First-principles data

crystal, symmetry, method, remark, result, observed
hexagonal Be3 O4 Sr1, "P6̄2c, No. 190", G0W0 with the Bethe-Salpeter equation (from r²SCAN), -, calculated optical band gap (G0W0-BSE) 6.11 eV; lowest zero-momentum exciton energy EX (G0W0/BSE) 6.11 eV; calculated exciton binding energy included in the optical gap 0.67 eV, -
orthorhombic As1 K1 O3, "Pbcn, No. 60", G0W0 with the Bethe-Salpeter equation (from r²SCAN), -, calculated optical band gap (G0W0-BSE) 5.44 eV; lowest zero-momentum exciton energy EX (G0W0/BSE) 5.44 eV; calculated exciton binding energy included in the optical gap 1.38 eV, -
protoenstatite (MgSiO₃), -, G0W0 with the Bethe-Salpeter equation (from r²SCAN), -, calculated optical band gap (G0W0-BSE) 7.55 eV; lowest zero-momentum exciton energy EX (G0W0/BSE) 7.55 eV; calculated exciton binding energy included in the optical gap 0.75 eV, "MgSiO3 (enstatite, Pbca): band gap 8.8 eV (300 K, normal-incidence specular reflectance)"
Cs2CaH4, I4/mmm, G0W0 with the Bethe-Salpeter equation (from r²SCAN), -, calculated optical band gap (G0W0-BSE) 4.76 eV; lowest zero-momentum exciton energy EX (G0W0/BSE) 4.78 eV; calculated exciton binding energy included in the optical gap 0.84 eV, -
trigonal Br2 Mg2 Na1 P1, "P3̄m1, No. 164", G0W0 with the Wannier-Mott model (from r²SCAN), with the binding by the Wannier-Mott model, calculated optical band gap (G0W0-BSE) 3.89 eV, -
orthorhombic Cs2 O3 Pb1, "Cmcm, No. 63", G0W0 with the Bethe-Salpeter equation (from r²SCAN), -, calculated optical band gap (G0W0-BSE) 2.66 eV; lowest zero-momentum exciton energy EX (G0W0/BSE) 2.72 eV; calculated exciton binding energy included in the optical gap 0.77 eV, -
RbGeH3, Pnma, G0W0 with the Bethe-Salpeter equation (from r²SCAN), -, calculated optical band gap (G0W0-BSE) 3.92 eV; lowest zero-momentum exciton energy EX (G0W0/BSE) 3.92 eV; calculated exciton binding energy included in the optical gap 0.66 eV, -
Cs2Se2, Pbam, G0W0 with the Bethe-Salpeter equation (from r²SCAN), -, calculated optical band gap (G0W0-BSE) 2.17 eV; lowest zero-momentum exciton energy EX (G0W0/BSE) 2.24 eV; calculated exciton binding energy included in the optical gap 1.03 eV, -